{"compound": "ZrTiN2", "space_group": "R-3m", "system": "(10-10) surface, 5.4 Å film", "method": "DFT (PBEsol)", "electron work function [eV]": 3.36}
{"compound": "cubic ZnCuNi₂", "space_group": "Fm-3m, no. 225", "system": "(110) surface, 6.1 Å film", "method": "DFT (PBEsol)", "electron work function [eV]": 5.02}
{"compound": "CuAl2-type Ta2Ni", "space_group": "I4/mcm", "system": "(101) surface, 7.5 Å film", "method": "DFT (PBE)", "electron work function [eV]": 3.78}
{"compound": "Co", "space_group": "Fm-3m", "system": "(111) surface, 14.0 Å film", "method": "DFT (PBEsol)", "electron work function [eV]": 5.20, "observed": "Co (fcc, Fm-3m): work function = 5 eV"}